Computed values

Cl4CsIn (P4_2/nmc, #137) (-1.5% biaxial strain in the (001) plane) was studied in DFT (PBEsol), where its lattice parameter a equals 7.079 Å, its unit cell dimension c equals 8.802 Å, its density equals 2.933 g/cc, its mean NN distance equals 2.562 Å, its min. Cs–1NN distance equals 3.554 Å and its longest Cs–neighbour distance in the first coordination sphere equals 3.554 Å.
Within DFT (PBE), D022 TaPd3 (I4/mmm) is found to have a density of states within about 0.2 eV of the Fermi energy of 0.369 states/eV per atom and an average band velocity magnitude at EF of 5.196 10⁵ m/s.
Rb2AgMnF6 (Fm-3m) was studied in PBE+U, where its magnetic moment equals 0.4 μ_B/atom.
Within DFT-LDA, a nanosheet of As3BiSe2Te4 (remark: doubtful) is found to have a conduction band minimum below the vacuum level of 4.8 eV.